First-principles data

Calculations on Hf2O8SiSn (#119) (ε_biax = +2% in the (001) plane) with GGA-PBE yield an E_strain of 9.812 meV per atom and an average in-plane stress (σxx + σyy)/2 (tensile > 0) of 6.195 GPa.
Calculations on orthorhombic perovskite HfO3Sr (#62) (ε_biax = +1.2% in the (001) plane) with GGA-PBEsol yield an E_strain of 3.297 meV per atom and an average in-plane stress (σxx + σyy)/2 (tensile > 0) of 3.427 GPa.